* amorphous-phase Mo36Si24C40, amorphized by a melt-quench cycle: DFT-PBEsol (remark: some light atoms bonded to each other; a learned potential made the glass) typical distance from Si to the nearest Si 2.53 Å, typical distance from Si to the nearest Mo 2.50 Å, typical distance from Si to the nearest C 1.92 Å, typical distance from Mo to the nearest Mo 2.78 Å, typical distance from Mo to the nearest C 2.08 Å, typical distance from C to the nearest C 1.81 Å